When an O atom (bonded to 4 In; 2.95 Å from the defect) at an O vacancy with one H 4.3 Å away (charge -1; as H on metal; the missing O was bonded to 2 In and 2 Zn; the metals nearest to the vacant site are In at 1.7 Å, Zn at 1.9 Å, Zn at 2.0 Å, Zn at 2.6 Å and Zn at 3.3 Å) in amorphous In-Ga-Zn oxide (In:Ga:Zn = 1:1:2) is calculated with LAK on r2SCAN geometries (remark: such values missed their lab check; a learned potential made the glass; it may ionize in a larger cell; metals trap two of the electrons, and in HSE06 such forms are almost never as stable as charge +1; includes a lasting rearrangement of the glass; the sign means little, as η is near 1), the nuclear quadrupole coupling constant C_Q of ¹⁷O is -1.52 MHz.
When the reaction Mo(CO)4* → Mo(CO)3* + CO* on Mo/Si-terminated tetragonal MoSi2(110) is calculated with harmonic transition-state theory on rev-vdW-DF2 (remark: this method missed its lab check on barriers), the log10 of the reverse rate constant in s⁻¹ at 300 °C, per site at unit coverages is 10.0.
We ran r2SCAN ΔSCF on an O atom (neighbours Zn at 1.86 Å (which has 4 O), Zn at 1.95 Å (4 O), In at 2.02 Å (5 O); 2.81 Å from the defect) at an O vacancy holding one H (charge -1; as H on metal; the missing O was bonded to 1 Ga and 3 Zn; nearest metals Zn at 1.7 Å, Ga at 2.1 Å, Zn at 2.5 Å, Zn at 2.8 Å and In at 2.8 Å) in a-In–Ga–Zn–O with cation ratio In:Ga:Zn = 2:1:2 (remark: not checked against measurements; a learned potential made the glass; it may ionize in a larger cell; metals trap two of the electrons, and in HSE06 such forms are almost never as stable as charge +1; without the cell's charged background, about 0.2 eV higher per unit of positive charge) and found that its XPS chemical shift ΔE_b of the O 1s level relative to its mean in the defect-free film is -0.23 eV.
When an extra Ni atom in amorphous SiOₓ with x = 1.5 (charge +1, Fermi level at mid-gap, mean over cells' lowest sites) is calculated with DD-PBE0 on r2SCAN geometries (remark: not checked against measurements; the glass is a bond-switching model; this method may prefer other sites), the solution energy relative to a free Ni atom is -0.53 eV.